formula, case, functional, remark, result
amorphous HfO2 film surface with an areal OH density of 6.7/nm², "reaction [C6H6N]* + Hf(NO3)4 → NO3* + [C6H6N]Hf(NO3)3 at a full inhibitor layer of aniline (bound by aniline + OH* → C6H6N* + H2O; 4.2 per nm²), less one molecule per cell,, in-plane cell area 1.19 nm², pressure of the gas 10 Pa", transition-state theory on optB88-vdW//r2SCAN+rVV10, "not checked against measurements; from a constrained structure, not a true saddle; one patch of a glass that a learned potential made; with estimated vibrations", "log k (base 10, k in s⁻¹) for the surface reaction from the adsorbed state at 250 °C 1.6"
amorphous SiO2 film surface with an areal OH density of 4.1/nm², "reaction O-[C10H23Si]* + MoCl5 → O-MoCl4* + [C10H23Si]Cl at a full inhibitor layer of (dimethylamino)dimethyl(octyl)silane (bound by SiMe2(nOct)(NMe2) + H* → SiC10H23* + C2H7N; 2.8 per nm²), less one molecule per cell,, in-plane cell area 1.45 nm², pressure of the gas 10 Pa", transition-state theory on rev-vdW-DF2//r2SCAN+rVV10, not checked against measurements; one patch of a glass that a learned potential made; the reference layer relaxed to a lower form; the slab has a lower form; with estimated vibrations, "log k (base 10, k in s⁻¹) for the surface reaction from the adsorbed state at 400 °C -10.5"
clean ruthenium (0001) surface, "reaction [C9H22NO3Si]* + Ru(tmm)(CO)3 → [C9H22NO3Si]Ru(tmm)(CO)2* + CO (Ru(tmm)(CO)3 = tricarbonyl(trimethylenemethane)ruthenium) at a full inhibitor layer of (3-aminopropyl)triethoxysilane (bound by APTES → SiC9H22NO3* + ½ H2; 1.3 per nm²), in-plane cell area 1.57 nm², pressure of the gas 10 Pa", transition-state theory on optB88-vdW//r2SCAN+rVV10, "not checked against measurements; from a constrained structure, not a true saddle; with estimated vibrations", "log k (base 10, k in s⁻¹) for the surface reaction from the adsorbed state at 250 °C -9.5"
clean tungsten (110) surface, "reaction MoCl5 → MoCl4* + Cl* at a full inhibitor layer of acetone (bound by acetone → C3H5O* + ½ H2; 4.7 per nm²), in-plane cell area 1.48 nm², pressure of the gas 10 Pa", transition-state theory on optB88-vdW//r2SCAN+rVV10, "not checked against measurements; an unconfirmed saddle; each molecule is taken to wait as the bound ion; the adsorbed precursor is ionized, so this holds only at about one per cell; the inhibitors move aside, over an unknown barrier; with estimated vibrations", "log k (base 10, k in s⁻¹) for the surface reaction from the adsorbed state at 400 °C 7.5"
pristine (100) surface of TiN, "reaction Mo(CO)6 → Mo(CO)5* + CO* at a full inhibitor layer of butylphosphonic acid (bound by BuPO3H2 → PC4H10O3* + ½ H2; 5.6 per nm²), less one molecule per cell,, in-plane cell area 1.78 nm², pressure of the gas 10 Pa", transition-state theory on optB88-vdW//r2SCAN+rVV10, "not checked against measurements; a surface atom is drawn up, over an unknown barrier; from a constrained structure, not a true saddle; its electronic state is in doubt; with estimated vibrations", "log k (base 10, k in s⁻¹) for the surface reaction from the adsorbed state at 250 °C -47.0"
clean copper (110) surface, "reaction Ru(EtCp)2 → Ru(EtCp)* + EtCp* (Ru(EtCp)2 = bis(ethylcyclopentadienyl)ruthenium) at a full inhibitor layer of (dimethylamino)trimethylsilane (bound by SiMe3(NMe2) → SiC5H14N* + ½ H2; 1.9 per nm²), in-plane cell area 1.08 nm², pressure of the gas 10 Pa", transition-state theory on rev-vdW-DF2//r2SCAN+rVV10, "not checked against measurements; a surface atom is drawn up, over an unknown barrier; from a constrained structure, not a true saddle; the inhibitors move aside, over an unknown barrier; with estimated vibrations", "log k (base 10, k in s⁻¹) for the surface reaction from the adsorbed state at 250 °C -23.3"
"amorphous MoO3 with an OH density of 4.1 nm⁻², as a model of native Mo oxide", "reaction Ru(tmm)(CO)3 → Ru(tmm)(CO)2* + CO (Ru(tmm)(CO)3 = tricarbonyl(trimethylenemethane)ruthenium) at a full inhibitor layer of 3-hexyne (bound by hexyne + H* → C6H11*; 2.7 per nm²), in-plane cell area 1.46 nm², pressure of the gas 10 Pa", transition-state theory on optB88-vdW//r2SCAN+rVV10, not checked against measurements; an unconfirmed saddle; one patch of a glass that a learned potential made; with estimated vibrations, "log k (base 10, k in s⁻¹) for the surface reaction from the adsorbed state at 250 °C -3.8; log10 of the back-reaction rate constant in s⁻¹ at 250 °C 9.7; log10 of the reactive sticking coefficient at 250 °C -15.6"
"(0001) surface of wurtzite CoO bearing 5.7 bridging OH groups per square nanometre, representing cobalt native oxide", "reaction [C4H9O3P]* + Ru(tmm)(CO)3 → [C4H9O3P]Ru(tmm)(CO)2* + CO (Ru(tmm)(CO)3 = tricarbonyl(trimethylenemethane)ruthenium) at a full inhibitor layer of butylphosphonic acid (bound by BuPO3H2 → PC4H10O3* + H*; 2.8 per nm²), less one molecule per cell,, in-plane cell area 1.40 nm², pressure of the gas 10 Pa", transition-state theory on HSE06-D3(BJ)//r2SCAN+rVV10, not checked against measurements; an unconfirmed saddle; with estimated vibrations, "log k (base 10, k in s⁻¹) for the surface reaction from the adsorbed state at 250 °C -6.1"